At the HSE06 level, monoclinic Al3PAs2 (space group C2) shows a calculated smallest direct gap of 2.114 eV. According to HSE06, tetragonal CeRu4Sn6 (space group I-42m) has a calculated smallest direct gap of 0.353 eV. According to HSE06, the (110) surface of Cs3Au2Br (space group P4/mmm) (11.9 Å film) has a calculated smallest direct gap of 2.403 eV. According to PBEsol, the (0001) surface of rhombohedral CaZrO3 (space group R-3) (t_film = 10.1 Å) has a calculated smallest direct gap of 3.767 eV. At the HSE06 level, the (010) surface of Sc2Te3 (space group C2/m) (18.2 Å film) shows a calculated smallest direct gap of 0.999 eV. According to HSE06+D3(BJ), a 2D slab of monoclinic WMo4S4Se6 (space group Cm) (1-layer slab) has a calculated smallest direct gap of 2.088 eV. According to optB88-vdW, the (100) surface of tetragonal LiZnPO4 (space group I-4) (t_film = 4.7 Å) has a calculated smallest direct gap of 4.050 eV. At the GW (G0W0 from PBE) level, trigonal ZrSn2S6 (space group P-31m) shows a calculated smallest direct gap of 1.737 eV. At the WC level, Sr2Bi2O2Te3 (space group C2/m) shows a calculated smallest direct gap of 1.197 eV. At the MS-B86bl level, the (100) surface of orthorhombic SnSi3 (space group Pmmn) (d_slab = 10.1 Å, hydrogen termination) shows a calculated smallest direct gap of 1.442 eV. At the r2SCAN+D3(BJ) level, Al3PAsSb (space group C2221) shows a calculated smallest direct gap of 1.537 eV. According to HSE03, the (100) surface of InAl2As2Sb (space group I-4m2) (10.6 Å film) has a calculated smallest direct gap of 1.516 eV. At the HSE06 level, the (010) surface of orthorhombic TlF3 (space group Pnma) (t_film = 10.6 Å) shows a calculated smallest direct gap of 3.570 eV. According to r2SCAN, a 2D slab of monoclinic Pt4S3Se5 (space group Pm) (layer count 2) has a calculated smallest direct gap of 1.077 eV. At the PBEsol+D3 level, the (110) surface of monoclinic Rb3BAs2 (space group C2/c) (t_film = 13.0 Å) shows a calculated smallest direct gap of 1.350 eV. According to rVV10, a 2D slab of orthorhombic Sc2O2ClBr (space group Pmm2) (layer count 2) has a calculated smallest direct gap of 3.226 eV. At the vdW-DF2 level, a (110)-oriented film of HgZnS2 (~8 Å thick, indexed on the ordered crystal's axes, outermost S replaced by Te) shows a calculated smallest direct gap of 1.291 eV. At the r2SCAN+rVV10 level, the (100) surface of orthorhombic Sc2S3 (space group Fddd) (t_film = 3.7 Å) shows a calculated smallest direct gap of 2.011 eV. Measurements on bulk Sc2S3 (Fddd) find a band gap of 2.8 eV. At the HISS level, a (11-20) film of PbSnTe2 (about 9 Å thick ({110} on the underlying cubic axes), with Se for the outermost Te) shows a calculated smallest direct gap of 1.289 eV. At the HSE06 level, the (110) surface of tetragonal GeTe2 (space group I-42d) (t_film = 8.3 Å) shows a calculated smallest direct gap of 0.526 eV. According to r2SCAN, the (001) surface of monoclinic InHBr (space group C2/m) (t_film = 13.4 Å) has a calculated smallest direct gap of 3.010 eV. According to optB86b-vdW, a 2D slab of monoclinic SnPt2S2Se4 (space group C2/m) (layer count 2) has a calculated smallest direct gap of 1.227 eV. According to HSE06, the (010) surface of monoclinic MgAg2SiSSe3 (space group Cm) (t_film = 8.1 Å) has a calculated smallest direct gap of 2.471 eV. At the HSE06 level, tetragonal Cd5S4Te (space group I-4m2) shows a calculated smallest direct gap of 1.384 eV. In experiments on CdS0.8Te0.2 (alloy, wurtzite, P63mc), the optical gap is 2.0 eV (film, direct allowed transition, optical transmission). At the HSE12s level, the (001) surface of Ba5P4 (space group Cmce) (4.2 Å film) shows a calculated smallest direct gap of 0.813 eV. At the HSE06 level, the (11-20) surface of Ga5N2P2Sb (space group R3m) (3.6 Å film) shows a calculated smallest direct gap of 2.601 eV. According to GW (G0W0 from PBE), YInSe3 (space group P21/m) has a calculated smallest direct gap of 2.311 eV. At the PBEsol level, the (010) surface of monoclinic Pb4O2SBr2 (space group C2/m) (t_film = 8.1 Å) shows a calculated smallest direct gap of 1.949 eV. At the HSE06 level, the (010) surface of monoclinic Ga2NP (space group Cm) (t_film = 8.8 Å) shows a calculated smallest direct gap of 1.373 eV. At the HSE06 level, the (100) surface of tetragonal KNaNbOF5 (space group P4/nmm) (t_film = 8.9 Å) shows a calculated smallest direct gap of 5.909 eV. At the r2SCAN level, the (100) surface of tetragonal Pb4SnS5 (space group I4/m) (t_film = 13.9 Å) shows a calculated smallest direct gap of 0.447 eV. At the HISS level, the (010) surface of monoclinic Ta2SnO6 (space group C2/m) (t_film = 7.7 Å) shows a calculated smallest direct gap of 4.062 eV.